Calculations on CoNiP in F-43m, cubic with r2SCAN (remark: With all its spins parallel, the crystal lies 20 meV per spin above this order in r2SCAN, which is far less than in the model. So its spins don't follow the model, and none of these values can be relied on) yield a mean spins with what they induce (Co) of 0.78 μB.

With r2SCAN+U, we obtain for CrV2O5 in Cc a field gradient Vzz (Cr) of 1.33 ×10²¹ V/m², a field gradient's asymmetry (Cr) of 0.88, a quadrupole coupling size (Cr) of 4.81 MHz and a highest NQR line (Cr) of 2.70 MHz.

Calculations on CsLaCdO3 in P21/m with r2SCAN yield an electron mass (at 23° from [101]) of 0.57 m_e, an electron mass (at 5° from [10−1]) of 0.72 m_e and an electron mass (along b) of 0.75 m_e.

Calculations on Ca3Zr2NbN6 in C2/m with r2SCAN yield a states at the Fermi level of 0.17 per eV per atom.

With r2SCAN, we obtain for CoIr2 in P-3m1, trigonal a states at the Fermi level per eV per atom of its element (Co 3d) of 1.25 and a states at the Fermi level per eV per atom of its element (Ir 5d) of 0.88.

With r2SCAN, we obtain for LaZn2Al2 in I4/mmm a mean Bader charge (La) of 1.42 e, a mean Bader charge (Zn) of -1.29 e and a mean Bader charge (Al) of 0.58 e.

Calculations on Sc3CoGa3Si2 in P-62m, hexagonal with r2SCAN yield an electrons per atom (filled shells, Ga 4p) of 2.4, a band centre from the Fermi level (filled shells, Ga 4p) of -4.06 eV, an electrons per atom (filled shells, Si 3p) of 3.1 and a band centre from the Fermi level (filled shells, Si 3p) of -3.47 eV.

Calculations on Y2NiSi in P21/m, monoclinic with r2SCAN yield a field gradient Vzz (Ni) of 8.56 ×10²¹ V/m², a field gradient's asymmetry (Ni) of 0.40, a quadrupole coupling size (Ni) of 33.5 MHz, a highest NQR line (Ni) of 17.2 MHz, a field gradient Vzz (Si) of 0.73 ×10²¹ V/m² and a field gradient's asymmetry (Si) of 0.97.

Calculations on Cu6Zn3Sn3Se4S8 in Cm, monoclinic with r2SCAN shifted to the HSE06 gap yield a calculated onset above band gap of 0.03 eV, an onset of direct absorption at 10 per μm of 1.91 eV, a direct absorption at 589 nm of 16 per μm and an efficiency of an ideal solar cell 0.5 μm thick by direct absorption of 29.6 %.

Calculations on HfAgGe2 in P4/nmm, tetragonal with r2SCAN yield an elastic constant (C11) of 195 GPa, an elastic constant (C12) of 107 GPa, an elastic constant (C13) of 82.0 GPa, an elastic constant (C33) of 158 GPa, an elastic constant (C44) of 65.3 GPa and an elastic constant (C66) of 95.8 GPa.

With r2SCAN, we obtain for La3MnAlS7 in P63, hexagonal a mean spins with what they induce (Mn) of 4.91 μB.

With r2SCAN+U, we obtain for Li3MnSb4O12 in P1, triclinic an electrons per atom (filled shells, Mn 3d) of 5.2, a band centre from the Fermi level (filled shells, Mn 3d) of -4.37 eV, an electrons per atom (filled shells, Sb 5s) of 0.8, a band centre from the Fermi level (filled shells, Sb 5s) of -10.64 eV, an electrons per atom (filled shells, Sb 5p) of 1.1 and a band centre from the Fermi level (filled shells, Sb 5p) of -7.92 eV.